Within r2SCAN with HSE06 band edges, C replacing P in P₂Sr (P2₁/c, No. 14) (Wyck. 4e, frac. coords [0.16, 0.69, 0.33]) is found to have a photoluminescence linewidth at room temperature for recombination of a valence-band hole with the defect in charge state -1 of 0.37 eV. Within HSE06, a (001)-oriented ordered GeSe₀.₈₇₅S₀.₁₂₅ surface (P-1, No. 2) (terminated by 4 Ge, with Se₃S beneath, from the bulk band edges) is found to have a conduction band minimum below the vacuum level of 3.6 eV. Within HSE06, the (101) surface of C24H18CuN2O8 (P-1) (ending in NH (out of C5O2NH4) over C (out of C3OH), H (out of OH2) and C, from the bulk band edges) is found to have a conduction band minimum below the vacuum level of 3.4 eV. a (010)-oriented Fe₂Si₃Zr₃ surface (Cmcm, No. 63) (terminated by 2 Zr, with 2 Si beneath) was studied in r²SCAN, where its Fe magnetic moment (topmost sites, within atomic spheres) equals 2.02 Bohr magnetons. Within HSE06, diffusion of interstitial Ru in boron nitride (BN) (zinc-blende, 2+ charge state) (remark: this method missed its lab check) is found to have a migration energy for three-dimensional diffusion of 3.87 eV. A Te-site vacancy in sodium ditellurite (Na₂Te₂O₅) (C2/c, No. 15) (8f site at (0.06, 0.5, 0.18)) was studied in HSE06, where its (2−/4−) defect level above the top of the valence band equals 3.31 eV and its (2−/4−) defect level below the bottom of the conduction band equals 0.78 eV. The (103) surface of Ho2SbO2 (I4/mmm) (ending in O over Ho2Sb) was studied in r²SCAN, where its displacement of surface oxygen atoms away from the middle of the slab equals 0.06 Å. Within r2SCAN+rVV10, GeMnS₄ (C2/m, No. 12) is found to have an exfoliation energy per unit area of 18.4 meV/Å², an exfoliation energy E_exf of 61 meV atom⁻¹, an interlayer binding energy for an energetically more favourable stacking of 19.0 meV/Å² and a monolayer ionization energy of 6.50 eV. Diffusion of interstitial B in aluminum nitride (AlN) (P6₃mc, No. 186) (wurtzite, 3+ charge state) was studied in r²SCAN, where its (0 0 1) in-plane migration barrier equals 1.07 eV and its upper-bound migration barrier for 3D percolation equals 2.14 eV. A configurationally random alloy of CuAl₀.₃₆₇Sc₀.₆₃₃O₂ (R-3m, No. 166) was studied in r²SCAN, where its average volume per atom equals 12 Å^3/atom. Within HSE06, diffusion of interstitial H in boron arsenide (BAs) (zinc-blende, 1+ charge state) (remark: this method missed its lab check) is found to have a migration energy for three-dimensional diffusion of 0.73 eV. a (011)-oriented K₂SnCl₄·H₂O surface (Pnma, No. 62) (K-terminated, with ClH beneath) was studied in r²SCAN, where its direction-averaged surface stress (tensile positive) equals 0.1 N/m. Within CCSD(T) embedded in RPA+, a neutral O-site vacancy in disilicon dinitride oxide (Si₂N₂O) (orthorhombic, neutral charge state) (remark: this method missed its lab check) is found to have a formation energy E_f for μ = ½E(isolated O₂) of 6.09 eV. Within r2SCAN+rVV10 with HSE06 band edges, P replacing S in metacinnabar (mercury sulfide) (in the growth limit that most favours this defect) (remark: further charges may be stable) is found to have a formation energy (E_F = E_g/2) of 1.26 eV. Within HSE06, the (001) surface plane of bismuth octaborate (Bi₂B₈O₁₅) (P-1, No. 2) (O-terminated, with BiB₂O₂ beneath, from the bulk band edges) is found to have a conduction band minimum below the vacuum level of 0.1 eV. Within r²SCAN, a configurationally random alloy of Ti₀.₂₅Sc₀.₇₅Au₄ (I4/m, No. 87) is found to have an energy of mixing of -3.9 meV atom⁻¹, a mixing enthalpy interaction parameter of -0.103 eV per shared site, a net spin magnetization of 0.00 μ_B/atom, a crystallographic density D_x of 15.82 g/cm³ and a volume in excess of the Vegard's law prediction of -0.2 %. An O interstitial in La₂O₆PdZn (P2₁/c, No. 14) (host decomposition products as atomic reservoirs) was studied in r2SCAN with HSE06 band edges (remark: further charges may be stable), where its defect formation energy ΔH_D,q (q = 0, E_F = E_V) equals 2.67 eV, its defect formation energy ΔH_D,q (q = -1, E_F = E_V) equals 5.83 eV and its defect formation energy ΔH_D,q (q = -2, E_F = E_V) equals 8.49 eV. a (010)-oriented Fe₄Ni₃O₂₄P₆ surface (P-1, No. 2) (terminated by half a plane of O, with half a plane of O and FeO beneath) was studied in r2SCAN+U, where its E − E_VBM of occupied surface states equals 0.18 eV and its direction-averaged surface stress (tensile positive) equals 2.5 N/m. An interstitial F atom paired with Al replacing Zn in IGZO (InGaZnO₄) (P2/m, No. 10) (ordered alloy structure) was studied in r²SCAN (remark: the host may rearrange around Al_Zn–F_i(+1)), where its (+/0) defect level above the top of the valence band equals -0.12 eV. a (001)-oriented tetragonal potassium borohydride surface (terminated by 2 H, with KB beneath, from the bulk band edges) was studied in r²SCAN, where its ionization potential equals 7.0 eV. An Al-site vacancy in Al₄O₈Si (C2/m, No. 12) (Wyckoff 4i, x = 0.46, y = 0, z = 0.28, growth conditions giving the defect its lowest formation energy) was studied in r2SCAN with HSE06 band edges, where its defect formation energy ΔH_D,q (q = +1, E_F = E_V) equals 4.51 eV, its defect formation energy ΔH_D,q (q = -2, E_F = E_V) equals 7.67 eV and its defect formation energy ΔH_D,q (q = -3, E_F = E_V) equals 11.22 eV. Within r2SCAN+rVV10 with HSE06 band edges, Br replacing Se in gallium selenide (GaSe) (C2/m, No. 12) (4i site at (0.04, 0, 0.33)) is found to have a zero-phonon line (ZPL) for hole capture at q = -1 of 1.24 eV, a Franck–Condon shift for hole capture at charge -1 of 0.67 eV, a ⟨ħω⟩ (h⁺ capture, initial q = -1) of 15 meV, a lower bound to the Huang-Rhys S factor for hole capture at a centre in charge state -1 of 43.9, a classical barrier for nonradiative hole capture in charge state -1 of 0.12 eV and a peak emission energy E_em for hole capture at charge -1 (if radiative) of 0.58 eV. P on the Si site in chalcopyrite magnesium silicon phosphide (I-42d, No. 122) was studied in HSE06 (remark: further charges may be stable), where its (+/0) defect level above the top of the valence band equals 1.95 eV and its (+/0) defect level below the bottom of the conduction band equals 0.05 eV. Si replacing Hf paired with Ga replacing Hf in ordered Hf₀.₅Zr₀.₅O₂ (Pc, No. 7) (ordered alloy structure) was studied in r²SCAN (remark: some electrons of Ga_Hf–Si_Hf(-3) may be the host's own), where its (−/3−) defect level above the top of the valence band equals 4.36 eV. A neutral O-site vacancy in Bi₂Ca₂O₅ (P2₁/c, No. 14) (in the oxygen-rich limit, 4e position at fractional coordinates 0.31, 0.68, 0.94) was studied in r²SCAN, where its unrelaxed E_form equals 4.03 eV and its variation of the total magnetic moment equals 0.0 Bohr magnetons. Within r²SCAN, a (131)-oriented Mg₅O₆Zn surface (C2/m, No. 12) (Mg5O6Zn-terminated, with Mg5O6Zn beneath) is found to have an unoccupied surface-state position below the conduction band edge of 0.76 eV and a direction-averaged surface stress (tensile positive) of 3.6 N/m. Within r²SCAN, a (100)-oriented PdSi₃Y₂ surface (Fmmm, No. 69) (terminated by 1.5 Y (out of 2 Y), with PdSi₃ beneath and, on the other side, terminated by 0.5 Y (out of 2 Y), with PdSi₃ beneath) is found to have an average surface energy of the two slab faces of 1.76 J/m^2 and a mean surface stress (f_xx + f_yy)/2 (tension positive) of 0.0 N/m. AgO₃TeTl (Iba2, No. 45) was studied in r2SCAN+rVV10, where its exfoliation energy per unit area equals 29.5 meV/Å², its exfoliation energy E_exf equals 69 meV atom⁻¹ and its monolayer ionization energy equals 5.12 eV. Al on the As site in AlAs₃Sr₃ (Cmce, No. 64) (at (0, 0.21, 0.4), Wyckoff 8f, defect E_form minimized over allowed chemical potentials) was studied in r2SCAN+rVV10 with HSE06 band edges, where its defect formation energy ΔH_D,q (q = -2, E_F = E_V) equals 4.69 eV. Within r2SCAN+U, the (001) surface plane of sodium iron trifluoride (NaFeF₃) (Cmcm, No. 63) (NaF-terminated, with F beneath, from the bulk band edges) is found to have a conduction band minimum below the vacuum level of 1.4 eV. Within r²SCAN, a (100)-oriented AuBa₂CoN surface (P4/mmm, No. 123) (BaAu-terminated, with BaCoN beneath) is found to have a vacuum work function of 2.3 eV. Hg on Zn's site in Hg2ZnS3 (Cmc21) was studied in HSE06 (remark: further charges may be stable), where its (2+/0) defect level above the top of the valence band equals 0.12 eV and its (2+/0) defect level below the bottom of the conduction band equals 1.14 eV.